Calculated properties

When Mg1 N5 Zr4 (I4/m, no. 87) is calculated with r2SCAN, the atomic volume is 12 Å3/atom. We ran r2SCAN on B3 Ba1 Li1 S6 (Cc, no. 9) (remark: signs depend on the cell's orientation) and found that its Pockels tensor component r62 is -1.89 pm/V, its Pockels tensor component r21 is -1.71 pm/V, its Pockels tensor component r11 is 1.12 pm/V, its Pockels tensor component r42 is 0.69 pm/V, its Pockels tensor component r33 is -0.67 pm/V and its Pockels tensor component r23 is 0.62 pm/V. When Ba2CaGa2As4 (C2/m) is calculated with r2SCAN+rVV10, the average on-site IFC (Ba) is 57 N/m, the average on-site IFC (Ca) is 79 N/m, the average on-site IFC (Ga) is 111 N/m and the average on-site IFC (As) is 100 N/m. When electron carriers in yavapaiite-type BaGe(PO₄)₂ (C2/m, no. 12) is calculated with r2SCAN with spin–orbit coupling, the largest ratio of power factor to scattering time at 300 K is 6.9 ×10¹⁰ W/(m K² s), the largest ratio of power factor to scattering time at 600 K is 19 ×10¹⁰ W/(m K² s) and the largest ratio of power factor to scattering time at 900 K is 30 ×10¹⁰ W/(m K² s). We ran HSE06 with spin–orbit coupling on electron carriers in Bi1 Ca2 Mg1 N1 (P4/mmm, no. 123) and found that its thermopower S with 1e+18 carriers/cm³ at 300 K is 22 uV/K, its thermopower S with 1e+19 carriers/cm³ at 300 K is 6 uV/K and its thermopower S with 1e+20 carriers/cm³ at 300 K is -28 uV/K. We ran r2SCAN on As1 Cu1 O6 Rh1 (P-31c, no. 163) (at 300 K) and found that its wavenumber below which vibrational modes carry 50% of the heat current is 89 cm⁻¹ and its wavenumber below which vibrational modes carry 90% of the heat current is 220 cm⁻¹. When Ca1 F5 Rh1 (C2/c, no. 15) is calculated with r2SCAN with spin–orbit coupling (remark: The undoped crystal's own electrons and holes change the coefficient by 10 μV/K or more up to 10¹⁹ per cm³ at 900 K, and the second set's often at heavier doping and lower temperature too. Those values, of which some even have their sign reversed, hang on the gap, and on giving electrons and holes the same relaxation time. r2SCAN usually makes a gap too narrow. HSE06 gives these bands a gap of 3.11 eV; The holes are so heavy that they may hop rather than move in bands, which the calculation assumes), the intrinsic σ/τ at 600 K is 0.00013 ×10¹⁸ per Ω m s and the intrinsic σ/τ at 900 K is 0.012 ×10¹⁸ per Ω m s. We ran r2SCAN on 33R-SiC (R3m) (at 300 K) and found that its wavenumber below which vibrational modes carry 50% of the heat current is 186 cm⁻¹ and its wavenumber below which vibrational modes carry 90% of the heat current is 361 cm⁻¹.